Calculated properties

At the DFT (r2SCAN) level, La1 Na1 Nb4 O12 (space group I4/mmm, no. 139) shows a ΔH$_f$ of -3.00 eV atom⁻¹.
According to hybrid DFT (HSE06), nickelic oxide (Ni$_2$O$_3$) (space group R$\bar{3}$, no. 148) has a Heyd–Scuseria–Ernzerhof (HSE06) energy gap E$_g$ of 1.82 eV.
At the r2SCAN+rVV10 level, La1 Si1 Te3 (space group R$\bar{3}$, no. 148) shows a ΔH$_f$ of -0.92 eV atom⁻¹.
At the DFT (PBE) level, Sc5 Si4 Y1 (space group Amm2, no. 38) shows a V/N of 20.1 Å^3/atom.